Calculated properties

ordered HgSe0.2Te0.8 (Imm2, #44) | PET-OMat-S (machine-learned potential) | heat of formation: -0.16 eV atom⁻¹
TaSi3C2Ge2 (P3m1, #156) | GGA-PBE (remark: doubtful: it includes the strain energy of another functional's geometry) | heat of formation: 0.16 eV atom⁻¹
SnZnO2 (P4mm, #99) | revTPSS (remark: doubtful: it includes the strain energy of another functional's geometry) | heat of formation: -1.17 eV atom⁻¹
Au3Ag2Sn (C2/m, #12) | GGA-PBE | heat of formation: -0.05 eV atom⁻¹